Calculated properties

substitutional nitrogen (N_O) with additional hydrogen near the a-HfO₂/a-In₃GaZn₂O₈ heterointerface, distance from interface 1 into the amorphous In₃GaZn₂O₈: 2.6 Å / HISS (remark: one site in one model; a metastable level in HSE06; the glass itself may hold the carrier; the passivant doesn't stay bonded at the defect; a nearby site is lower; a lower state of another sort isn't counted; includes a wider rearrangement of the stack; the same calculation in HSE06 missed its lab check) / transition level above valence band of amorphous In3GaZn2O8 (+5/+4) 2.39 eV
O interstitial near the amorphous Al₂O₃/amorphous In₃GaZn₂O₈ interface, 2.2 Å into amorphous Al₂O₃ from interface 1, bonded to 1 Al + 1 In + 1 O at charge +2 and to 2 Al + 1 In at charge -2 / r2SCAN (remark: one site in one model; the glass itself may hold the carrier; not converged with the cell's size; the same calculation in HSE06 missed its lab check) / transition level above valence band of amorphous In3GaZn2O8 (0/-1) 0.90 eV